First-principles data

We ran MACE-MPA-0+D3(BJ) (machine-learned potential) on Ba2ZrPbO6 [No. 225] and found that its lowest optical phonon at the zone centre (negative if imaginary) is -112.8 cm⁻¹.
We ran GGA-PBEsol on awaruite (Ni3Fe) (pressure: 7.5 GPa) and found that its lowest optical phonon at the zone centre (negative if imaginary) is 221.7 cm⁻¹.